At the r2SCAN with HSE06 band edges level, an indium-on-carbon substitution in 3C-SiC (#216) (at the chemical-potential limit giving the lowest formation energy, Δμ(In) = 0 eV, Δμ(C) = -0.59 eV (elemental references)) (remark: not converged with the cell's size; the defect may not keep this charge in a larger cell; an unsure finite-size correction; not checked against measurements) shows a defect formation energy of the +5 charge state for EF at the valence band edge of 5.46 eV.
According to RPBE//rev-vdW-DF2, Ru(acac)2 → Ru(acac) + acac (all species adsorbed on Ru(0001)) (acac: acetylacetonate) (remark: this method puts whole depositions too far uphill) has a ΔrE for separately adsorbed species of -1.00 eV.
At the r2SCAN+rVV10//rev-vdW-DF2 level, a (110) slab of Al₃Ti (#139) (outer planes as cut: AlTi/Al2/AlTi/Al2 at depths of 0.0/1.4/2.7/4.1 Å, axes: 3.8 × 3.8 × 8.6 Å) (remark: not checked against measurements) shows an E_surf (at mid-range chemical potentials) of 2.63 J/m^2.
At the r2SCAN ΔSCF on HSE06 geometries level, an O atom (bonded to 2 Si at 1.64 to 1.66 Å with an angle of 141°; 4.2 Å from the defect's centre; 0.1 Å into the Si from the interface) at a Si dangling bond (backed by three Si) (charge -1; 0.3 Å into the Si from the interface) in a stack of HfSiO₄/Si(001) stack (remark: atoms' shifts narrowly missed their lab check; one small model of the interface) shows a ΔBE (O 1s, same atom, with defect minus without) of -0.32 eV.
According to r2SCAN+rVV10, a C atom (in C10H23MoN3; bonded to 3 H and N) of the adsorbed product of the step O-Mo(NtBu)2(NMe2)* + O → O-Mo(NtBu)2(NMeCH2)* + OH (earlier: Mo(NtBu)2(NMe2)2 binds at O-H and loses NMe2 as HNMe2) on α-cristobalite SiO2(101) with 4.9 single silanols per nm² (coverage 0.61 per nm²) (remark: the product may have lower forms) has a d(C–H) of 1.09 angstrom, a d(C–N) of 1.47 angstrom and a height along the surface normal, measured from the adsorbate-free slab's topmost heavy atom of 2.6 angstrom.
At the scalar-relativistic r2SCAN level, an isolated pair of neutral K and Nb atoms (lowest electronic state found) shows an excitation energy from the lowest to the next electron configuration found at 0.25 Å of 0.89 eV, an excitation energy from the lowest to the next electron configuration found at 0.3 Å of 0.04 eV, an excitation energy from the lowest to the next electron configuration found at 0.35 Å of 0.33 eV, an excitation energy from the lowest to the next electron configuration found at 0.4 Å of 0.62 eV, an excitation energy from the lowest to the next electron configuration found at 0.45 Å of 0.62 eV and an excitation energy from the lowest to the next electron configuration found at 0.5 Å of 0.89 eV.
According to r2SCAN+rVV10, dual cation-doped m-HfO₂ (P21/c) with Gd on 6.25% and Si on 3.12% of cation sites and charge-compensating vacancies on 1.56% of O sites (stress-free, Hf₂₉Gd₂SiO₆₃ SQS supercell, one configuration) has a direction-averaged clamped-strain static permittivity of 17.4, a minimum principal value of the static relative permittivity tensor at fixed strain of 14.7, a middle principal static relative permittivity at fixed strain of 17.6 and a largest principal static dielectric constant at fixed strain of 19.9.
At the BEEF-vdW on rev-vdW-DF2 geometries level, an ordered monolayer of the aminosilane C6H17NSi (O-H* + R-SiMe2(NMe2) → O-SiMe2R* + HNMe2, R = ethyl) on hydroxylated α-Al₂O₃(0001) (15.3 bridging OH/nm²) (Γ = 3.41 molecules nm⁻², 2/cell) (remark: not checked against measurements) shows a reaction energy per molecule relative to the uncoated surface and gas-phase molecules (negative = favorable) of 0.76 eV.
At the ωB97M-V/C-PCM//B3LYP-D4 level, the aqueous cleavage of the As-O bond of As(OH)2-OAs(OH)2 (a cluster model of the native oxide of a III-V compound of As) by HF (3 additional explicit water molecules, 1 M etchant, associative mechanism, second alternative to the lowest pathway found) (remark: this method missed its lab check) shows an overall free-energy barrier ΔG‡ (25 °C, largest climb from the reactants or any earlier minimum) of 80.3 kJ mol⁻¹.
At the r2SCAN ΔSCF on r2SCAN+rVV10 geometries level, a Cl atom (bonded to Ta, and to Mo of the surface; one of 2 alike) of intact adsorbed TaCl5 on adsorbate-free Mo(110) (areal coverage of 0.89 per square nanometer) (remark: not checked against measurements; at best metastable, as a reacted form is lower) shows a Cl 2p3/2 XPS chemical shift from Cl in the 2.32 Å Cl–Ta bond of gas-phase TaCl₅ (work function of the adsorbate-free surface added) of -2.03 eV, an initial-state part of the Cl 2p3/2 shift (relative to Cl bonded to Ta in gaseous TaCl5, 2.32 Å from its heavy neighbour, after adding the adsorbate-free surface's work function) of 0.41 eV and a final-state (screening) part of the Cl 2p3/2 shift (relative to Cl bonded to Ta in gaseous TaCl5, 2.32 Å from its heavy neighbour, after adding the adsorbate-free surface's work function) of -2.44 eV.
At the LAK on r2SCAN geometries level, an O atom (bonded to 1 In, 2 Ga and 1 Zn; 3.14 Å from the defect) at interstitial H (charge -1; as a hydroxyl; nearest metals Zn at 2.4 Å, Ga at 2.7 Å, In at 2.8 Å, In at 2.9 Å and Zn at 3.3 Å) in glassy InGaZnO₄ (remark: such values missed their lab check; a learned potential made the glass; metals trap two of the electrons, and in HSE06 such forms are almost never as stable as charge +1; includes a lasting rearrangement of the glass) shows a ¹⁷O quadrupole coupling C_Q (eQV_zz/h) of -2.44 MHz.
At the r2SCAN+rVV10 level, one NO molecule in fluorosilicate glass (SiOF) with 7% F (modelled as Si36F8O68) (at one cell's bottleneck, in a ring of 9 Si and 9 O atoms, centred 1.58 Å from the nearest atom of the undisturbed glass, closest contact N to F 2.38 Å) (remark: the glass is a bond-switching model; the search can miss sites where the gas takes an electron or reacts; a lower path may be missing) shows a distance covered in the barrier-crossing hop of 1.4 angstrom, a maximum net displacement of a glass atom in the jump over the barrier of 0.8 angstrom, an energy barrier for that single jump from its higher-energy side at coarser settings of 0.05 eV and an ETS − E(deeper site) for that single hop at coarser settings of 0.06 eV.
According to PBE0-D3(BJ)//ωB97X-D3(BJ), gaseous n-Si4H10 (name: tetrasilane) (remark: not checked against measurements) has a vertical detachment energy (VDE) of the anion of 1.13 eV.
At the RPBE//rev-vdW-DF2 level, the reaction NH2N* → NHN* + H* on W(110) (remark: not checked against measurements) shows a ΔrE for separately adsorbed species of -0.56 eV.
At the r2SCAN-D4/SMD//B3LYP-D4 level, the aqueous cleavage of the Si-O bond of SiF3-OPO(OH)2 (a cluster model of phosphosilicate glass) by HF with H3O⁺ (associative mechanism, 3 additional explicit waters, preformed etchant complex at 1 mol/L) (remark: this method missed its lab check) shows an overall free-energy barrier ΔG‡ (25 °C, largest climb from the reactants or any earlier minimum) of 23.6 kJ mol⁻¹ and a base-10 logarithm of the per-bond Eyring rate in s⁻¹ at 25 °C and a pre-associated etchant concentration of 1 mol L⁻¹ of 8.7.
At the r²SCAN level, an O atom (bonded to 1 Ga and 3 Zn; 2.87 Å from the defect) at an O vacancy holding one H (charge -1; as H on metal; the missing O was bonded to 1 In and 3 Zn; nearest metals Zn at 1.6 Å, Zn at 1.8 Å, In at 2.0 Å, Zn at 2.1 Å and Zn at 3.5 Å) in amorphous In-Ga-Zn-O (In:Ga:Zn = 1:1:4) (remark: not checked against measurements; a learned potential made the glass; it may ionize in a larger cell; metals trap two of the electrons, and in HSE06 such forms are almost never as stable as charge +1; without the cell's charged background, about 0.2 eV higher per unit of positive charge; with the core hole its sign may differ) shows an O 1s BE shift (initial state only) vs. mean O BE of the defect-free film of 0.25 eV and an O 1s binding energy shift in the initial-state approximation, relative to the same atom without the defect of 0.15 eV.